DFT results

Task: estimate the HSE06 result for Ge<sub>2</sub>Si (P2<sub>1</sub>).
Answer: d<sub>min</sub> (non-H atoms only) 2.372 Å

Task: estimate the r2SCAN result for Ge<sub>4</sub>Si (C2/m).
Answer: d<sub>min</sub> (non-H atoms only) 2.358 Å